{"compound": "IrAl", "space_group": "Pm-3m", "system": "vacancy-mediated rhodium diffusion, occupying the Ir lattice site, associated with a missing Ir atom", "method": "optB86b-vdW on r2SCAN geometries", "remark": "not checked against measurements", "solute-vacancy binding energy (positive if they attract) [eV]": 0.00}
{"compound": "ZrSi2", "space_group": "Cmcm", "system": "Ti migration by the vacancy mechanism, on Zr's site, paired with a vacancy of Zr, axes c < a < b", "method": "optB86b-vdW on r2SCAN geometries", "remark": "not checked against measurements", "solute-vacancy binding energy (positive if they attract) [eV]": 0.14}
{"compound": "vanadium nitride (VN)", "space_group": "P-6m2", "system": "vacancy-mediated calcium diffusion, occupying the V lattice site, associated with a missing V atom", "method": "RPBE on r2SCAN geometries", "remark": "not checked against measurements; a structure wasn't relaxed in its final electronic state", "solute-vacancy binding energy (positive if they attract) [eV]": 0.83}
{"compound": "V2AlC", "space_group": "P63/mmc", "system": "Mn migration by the vacancy mechanism, on Al's site, paired with a vacancy of Al", "method": "optB86b-vdW on r2SCAN geometries", "remark": "not checked against measurements", "solute-vacancy binding energy (positive if they attract) [eV]": -0.06}
{"compound": "Ni2Al3", "space_group": "P-3m1", "system": "vacancy-mediated tungsten diffusion, occupying the Al lattice site, associated with a missing Al atom", "method": "RPBE on r2SCAN geometries", "remark": "not checked against measurements", "solute-vacancy binding energy (positive if they attract) [eV]": 0.08}
{"compound": "niobium carbide (NbC)", "space_group": "Fm-3m", "system": "vacancy-mediated lanthanum diffusion, occupying the Nb lattice site, associated with a missing Nb atom", "method": "RPBE on r2SCAN geometries", "remark": "not checked against measurements; the ideal crystal is unstable in this method; may not be converged with the cell's size; the host rearranges differently round the pair and the lone vacancy; in the lowest pair an atom of C has filled the Nb vacancy and left its own site empty", "solute-vacancy binding energy (positive if they attract) [eV]": 0.79}
{"compound": "titanium disilicide (TiSi2)", "space_group": "Cmcm", "system": "vacancy-mediated palladium diffusion, on the Ti site, paired with a V_Ti, axes a < c < b", "method": "optB86b-vdW on r2SCAN geometries", "remark": "not checked against measurements", "solute-vacancy binding energy (positive if they attract) [eV]": 0.21}
{"compound": "ditantalum nitride (Ta2N)", "space_group": "P-31m", "system": "vacancy-mediated sodium diffusion, occupying the Ta lattice site, associated with a missing Ta atom", "method": "optB86b-vdW on r2SCAN geometries", "remark": "not checked against measurements", "solute-vacancy binding energy (positive if they attract) [eV]": 0.31}